First-principles data

## diamond cubic Si [Fd-3m], pair made of aluminum at a substitutional site and gold at a substitutional site, charge +1, spin 1/2, about Cs symmetry, nucleus: Si with 4 Si at 2.33 to 2.36 Å, 6.17 Å from the atom with the most spin, mean of 2 alike
r2SCAN on HSE06 geometries results
remark: the isotropic part lacks core polarization
isotropic ²⁹Si hyperfine coupling a: -10.0 MHz
axial ²⁹Si hyperfine coupling b (A∥ = a + 2b): -3.81 MHz

## initially bare Si0.5Ge0.5(100), with buckled dimers (p(2×2)), after adsorbing 9.8 Br per nm², 1.23 nm² cell
RPBE//r2SCAN+rVV10 results
remark: a rebuilt layer, which a real surface needn't reach; one random arrangement of the alloy; r2SCAN+rVV10 missed its lab check on level shifts
shift of the vacuum level from the unmodified surface (against the potential deep in the slab): 0.19 eV

## a-SiO2 (4.1 OH/nm²), reaction O-H* + HfCpCl3 → O-Hf(C5H5)Cl2* + HCl (HfCpCl3 = trichloro(cyclopentadienyl)hafnium), supercell area of 1.45 nm²
optB88-vdW//r2SCAN+rVV10 results
remark: not checked against measurements; one patch of a glass that a learned potential made; the slab has a lower form
reaction energy (from the separated reactants to the adsorbed products): -0.97 eV
reaction energy (from the separated reactants to the separated products): -0.58 eV
desorption energy of the gaseous product: 0.39 eV

## amorphous Ga-Zn oxide (Ga:Zn = 1:5), Zn atom (bonded to 3 O; to 4 O without the defect; 2.48 Å from the defect) at an O vacancy (charge +2; the missing O was bonded to 4 Zn; nearest metals Zn at 2.4 Å, Zn at 2.5 Å, Zn at 2.5 Å, Zn at 2.7 Å and Zn at 3.6 Å)
LAK on r2SCAN geometries results
remark: such values missed their lab check; a learned potential made the glass
quadrupole coupling C_Q of ⁶⁷Zn: 56.8 MHz

## hydrogen interstitial close to the amorphous HfO2/amorphous InGaZn4O7 interface, host a-HfO2, depth from interface 2: 0.7 Å, bonded neighbors: 1 O at q = +1, 1 In and 1 Zn at q = -1
HSE results
remark: one site in one model; its depth differs with its charge
net spin moment (charge state -1): 0.00 μB
length of the H atom's shortest bond, to Zn (charge state -1): 1.721 Å
intrinsic atomic orbital (IAO) charge of the H atom (charge state -1): -0.38 e

## neutral Li atom interacting with a neutral Te atom in vacuum, b = 0 trajectory on the lowest electronic state found, as a function of relative translational energy
scalar-relativistic Hartree-Fock results
remark: not checked against measurements
distance of closest approach (at 1000 eV): 0.3375 Å
distance of closest approach (at 3000 eV): 0.2044 Å

## amorphous In-Ga-Zn oxide (In:Ga:Zn = 4:2:3), Zn atom (bonded to 4 O; 3.42 Å from the defect) at an O vacancy holding one H (charge -1; as H on metal; the missing O was bonded to 2 In and 2 Ga; nearest metals In at 1.5 Å, Zn at 1.7 Å, In at 2.3 Å, Ga at 2.8 Å and Ga at 3.7 Å)
LAK on r2SCAN geometries results
remark: such values missed their lab check; a learned potential made the glass; metals trap two of the electrons, and in HSE06 such forms are almost never as stable as charge +1
quadrupole coupling C_Q of ⁶⁷Zn: -25.5 MHz

## amorphous oxide with a metal composition of In:Ga:Zn = 1:2:1, 22 O atoms (those within 4 Å of the defect) at an O vacancy holding one H (charge -1; as H on metal; the missing O was bonded to 1 In, 2 Ga and 1 Zn; nearest metals Ga at 1.8 Å, In at 2.0 Å, In at 2.2 Å, Zn at 2.5 Å and In at 3.2 Å)
r²SCAN results
remark: not checked against measurements; a learned potential made the glass; the structure isn't a minimum in HSE06; metals trap two of the electrons, and in HSE06 such forms are almost never as stable as charge +1; without the cell's charged background, about 0.2 eV higher per unit of positive charge
mean initial-state O 1s binding-energy shift (relative to the same atoms without the defect): -0.16 eV

## step Rh(CH2CHCH2)3* + O* → Rh(CH2CHCH2)2(CH2CHCH)* + OH* on Rh(111) with a preadsorbed O coverage of 10.2 nm⁻², A = 1.57 nm²
rev-vdW-DF2 results
remark: this method missed its lab check on clean surfaces' barriers; the clean surface's cell may differ in width; it binds differently on the clean surface
energy of the transition state less that on the clean surface, both relative to the gas: 1.73 eV

## neutral Ni atom interacting with a neutral Rb atom in vacuum, lowest state identified, spin-unrestricted SCF
scalar-relativistic LDA results
remark: unlike r2SCAN's
net number of unpaired spins (0.4 Å apart): 1

## gaseous GeH2Et, name: ethyldihydridogermanium
ωB97X-D3(BJ) results
Ge-H distance (center to ligand): 1.546 Å
Ge-C distance (center to ligand): 1.965 Å
C-Ge-H angle: 110 degrees
H-Ge-H angle: 109 degrees

## bare Mo(110) slab, MoCl5 adsorbed on a full inhibitor layer of hexanethiol (bound by HexSH → C6H13* + S* + ½ H2; 2.6 per nm²), supercell area of 1.54 nm²
optB88-vdW//r2SCAN+rVV10 results
remark: not checked against measurements; the adsorbed precursor is ionized, so this holds only at about one per cell
molecular adsorption energy (negative if bound): -1.90 eV

## free-standing Janus WSSe ML (2H) containing Cl at one Se site
rev-vdW-DF2 results
remark: not checked against measurements
formation energy when neutral (from Cl2 gas and solid Se): 1.05 eV

## m-HfO2, bromine dopant on an oxygen site, q = +3, 3-fold coordinated O site, host O–Hf bond lengths 2.04–2.14 Å
r²SCAN results
Bader charge of O (one atom 4.2 Å from the defect's centre): -1.31 e
Bader charge of O (one atom 4.3 Å from the defect's centre): -1.32 e

## PO2⁻ formation by electron attachment to gas-phase PO2Br with loss of a neutral bromine atom
CCSD(T)//ωB97X-D3(BJ) results
remark: not checked against measurements
thermochemical threshold energy at 0 K: -0.62 eV

## gaseous RhO(OH)⁺, doublet, cation of: hydroxooxorhodium
B2GP-PLYP-D3(BJ)//ωB97X-D3(BJ) results
remark: spin-contaminated
electronic energy of the quartet relative to the doublet: 0.25 eV

## baddeleyite (ZrO2), tungsten dopant on a zirconium site, lowest-energy structure taken separately for each charge
DD-r2SCAN results
remark: the supercell may bias an open shell's anisotropy; not checked against measurements
lowest principal value of the elastic dipole (positive if it expands the crystal) (charge 0): -5.9 eV
middle principal value of the elastic dipole (positive if it expands the crystal) (charge 0): -5.3 eV
highest principal value of the elastic dipole (positive if it expands the crystal) (charge 0): -2.4 eV

## β-Si3N4(0001) terminated with 6.0 NH2/nm² and 6.0 NH/nm², etch step (*N)2(*NH)SiF + CH2F2(g) → (*N)2SiF2 + *NH(CH2F) (CH2F2 breaking the Si-N back bond (to *NH)), cell area 1.50 nm²
HSE06-D3(BJ)//r2SCAN+rVV10 results
remark: r2SCAN+rVV10 missed its lab check on barriers; other bonds change too
reverse barrier: 2.14 eV

## SiO2/4H-SiC(11-20) stack, added F atom (bonded to 1 Si at 1.58 Å; 0.6 Å into the amorphous SiO2 from the interface) at a Si dangling bond (backed by three C) with added F (charge +1; spin moment 1 μB; at the interface) in a stack
PBEsol ΔSCF on HSE06 geometries results
remark: atoms' shifts narrowly missed their lab check; one small model of the interface; the mean of any spin-split line; includes a wider rearrangement of the stack
core-level F 1s binding energy (from the valence band maximum of 4H-SiC, calibrated to one measured line): 685.30 eV

## gaseous IrH(CO)4, name: tetracarbonylhydridoiridium
binary-encounter-Bethe (BEB) theory on Hartree-Fock orbitals with an ωB97M-V threshold results
remark: not checked against measurements; Hartree-Fock's electronic state may differ from DFT's
total electron-impact ionization cross section at 10 eV: 0.261 Å²
total electron-impact ionization cross section at 12 eV: 0.797 Å²
total electron-impact ionization cross section at 15 eV: 1.90 Å²
total electron-impact ionization cross section at 20 eV: 4.06 Å²
total electron-impact ionization cross section at 30 eV: 8.95 Å²
total electron-impact ionization cross section at 50 eV: 13.6 Å²

## reaction SeBr(NH2)⁺(g) → Se(NH2)(g) + Br⁺(g)
ωB97M-V//ωB97X-D3(BJ) results
remark: not checked against measurements
dissociation energy at 0 K: 5.12 eV

## L12 Al3Sc, copper dopant on a scandium site
RPBE results
remark: not checked against measurements
lowest principal value of the elastic dipole (positive if it expands the crystal): -2.1 eV
middle principal value of the elastic dipole (positive if it expands the crystal): -2.1 eV
highest principal value of the elastic dipole (positive if it expands the crystal): -1.0 eV

## Cu [Fm-3m], Ti_Cu-H_i pair, supercell of 108 sites, pair distance 3.15 Å, 3 shared host neighbours, H with 6 neighbouring Cu
RPBE on rescaled r2SCAN geometries results
remark: not checked against measurements
binding energy (positive if they attract): -0.086 eV

## cation-codoped polar orthorhombic HfO2 containing La (6.25% of cation sites) and Ta (6.25% of cation sites), one Hf28La2Ta2O64 quasi-random supercell as a single-domain (001) film, equibiaxial strain of 0%, Voigt axes set with 1 on the long axis and 3 on the polarization vector counted from the fluorite structure
GGA-PBEsol results
remark: not checked against measurements
piezoelectric constant d33,f of a clamped film (along its normal): -4.09 pm/V

## Σ3 (112)[1-10] symmetric tilt CSL boundary in CsCl-type NiAl with Ni substituted by Cu, one segregated atom for every 0.80 nm² of boundary
GGA-PBEsol results
remark: not checked against measurements
Rice-Wang change in the work of separation per solute atom (negative if embrittling) (solute at its most stable site on either fracture surface): -0.32 eV

## gas-phase ion-pair process e⁻ + SiF3(NH2) → SiF3⁺ + NH2⁻ + e⁻
ωB97M-V//ωB97X-D3(BJ) results
remark: not checked against measurements
thermochemical threshold energy at 0 K: 13.48 eV

## Pt2Al3 [P-3m1], interstitial aluminum
r²SCAN results
remark: not checked against measurements
migration volume (along c): 3.5 Å³
Vineyard attempt frequency (along c): 0.67 THz
magnitude of the saddle's imaginary frequency (along c): 3.0 THz

## Al(CH3)Cl/W(110)
r2SCAN+rVV10//rev-vdW-DF2 results
remark: the same calculation in rev-vdW-DF2 missed its lab check; a bond is so stretched that an adsorbate may be little more than its pieces; some starts fell apart, so it may be short-lived
formation energy (against Al(s), CH4(g), HCl(g) and H2(g)): -2.67 eV

## Mo–O bond cleavage in MoO2(OH)-OMoO2OH (MoO3 cluster model) by two HF molecules in aqueous solution, 3 additional explicit water molecules, 1 M preassociated etchant, incoming ligand binds to the metal first
ωB97M-V/C-PCM//B3LYP-D4 results
remark: this method missed its lab check; includes the metal's uptake of water; the metal may hold too few waters; forms with a further bridge, which can be much lower, were left out
Gibbs energy of the third intermediate relative to the separated reactants (with the bond whole and a new group other than water on the metal, 25 °C): -39.5 kJ/mol
Gibbs energy of the product complex relative to the separated reactants (25 °C): 4.7 kJ/mol

## FeB-type YPt [Pnma], r2SCAN-optimized geometry with lattice parameters b < c < a
LAK results
ballistic conductance per area (across the (111) plane): 0.461 ×10¹⁵ S/m²

## model structure 2 for the SiO2-on-Si(001) system, Si atom (bonded to 1 H at 1.50 Å, 2 O at 1.64 Å and 1 Si at 2.28 Å; bonded to the added H; 0.4 Å into the amorphous SiO2 from the interface) at interstitial H (charge 0; spin moment 1 μB; 0.1 Å into the Si from the interface) in a stack
PBEsol ΔSCF on HSE06 geometries results
remark: atoms' shifts narrowly missed their lab check; one small model of the interface; the frozen core made Si's shifts 12% too large in test molecules
initial-state part of the Si 2p shift (relative to the same atom without the defect): -0.33 eV
final-state (screening) part of the Si 2p shift (relative to the same atom without the defect): 0.21 eV

## bare Ir(111), surface Ir atom (bonded to H and 9 Ir; level with the adsorbate-free surface's top heavy atom; one of 2 alike) beside reacted PH3 (split into PH2 (on Ir) and H (on Ir)), coverage 0.98 per nm²
RPBE ΔSCF on r2SCAN+rVV10 geometries results
remark: its lab check passed, but had no case like this; other products may be lower
core-level Ir 4f7/2 binding energy (from the Fermi level, calibrated to one measured line): 60.31 eV
core-level Ir 4f7/2 binding-energy shift (relative to the substrate's own line): -0.50 eV